First-principles data

monoclinic Cs<sub>8</sub>KYZr<sub>3</sub>Sb<sub>4</sub>As<sub>4</sub> [C2, no. 5]
functional: DFT (r2SCAN)
volume: 44 Å³ per atom

Bi3ScS6 [R-3]
functional: r²SCAN+rVV10
volume: 26 Å³ per atom

tetragonal Tl<sub>2</sub>ZnSiSe<sub>4</sub> [I-42m, no. 121]
functional: hybrid DFT (HSE06)
volume: 27 Å³ per atom

Cu6Be6Zn [I4/mmm]
functional: DFT (r2SCAN)
volume: 10 Å³ per atom